DFT results

Mo$_{4}$ZnC$_{2}$P [#187], on the lattice of Nb4ZnC2P
functional: optB86b-vdW
DOS within ~0.2 eV of E$_{F}$: 0.539 states/eV per atom

Sc$_{2}$CoAg [#123]
functional: hybrid DFT (HSE06)
DOS within ~0.2 eV of E$_{F}$: 0.467 states/eV per atom
DOS spin polarization near E$_{F}$: 20.20 %
maximum spin magnetic moment on a single atom: 1.774 μB

Ca$_{2}$Pd$_{3}$In [#166]
functional: DFT (r2SCAN)
DOS within ~0.2 eV of E$_{F}$: 0.432 states/eV per atom

YPd$_{2}$Al$_{3}$ [#191]
functional: hybrid DFT (HSE06)
DOS within ~0.2 eV of E$_{F}$: 0.369 states/eV per atom
G$_{VRH}$: 71.61 GPa
Hill-averaged Young's modulus: 179.2 GPa
elastic stiffness c11: 197.9 GPa
elastic stiffness c12: 67.87 GPa
elastic stiffness c13: 74.59 GPa

RuPt [#129]
functional: DFT (PBEsol)
DOS within ~0.2 eV of E$_{F}$: 0.855 states/eV per atom
Fermi-surface average of v$_{F}$: 5.375 10⁵ m/s

CuAl$_{3}$ [#223]
functional: TM
DOS within ~0.2 eV of E$_{F}$: 0.402 states/eV per atom

Mg3Sc4Ta [P4/mmm]
functional: rVV10
DOS within ~0.2 eV of E$_{F}$: 1.165 states/eV per atom

TiWGe$_{2}$Si$_{2}$ [#5]
functional: LDA (VWN)
DOS within ~0.2 eV of E$_{F}$: 0.358 states/eV per atom

ZrPt2Ga [P63/mmc]
functional: HSEsol
DOS within ~0.2 eV of E$_{F}$: 0.366 states/eV per atom

Cu$_{2}$IrGa [#123]
functional: HSE03
DOS within ~0.2 eV of E$_{F}$: 0.193 states/eV per atom
Fermi-surface average of v$_{F}$: 8.625 10⁵ m/s

TaP (tantalum phosphide) [#160]
functional: r²SCAN-L
DOS within ~0.2 eV of E$_{F}$: 0.488 states/eV per atom
Fermi-surface average of v$_{F}$: 3.590 10⁵ m/s

TiGe2 [I4/mmm]
functional: rSCAN
DOS within ~0.2 eV of E$_{F}$: 0.875 states/eV per atom
Fermi-surface average of v$_{F}$: 4.514 10⁵ m/s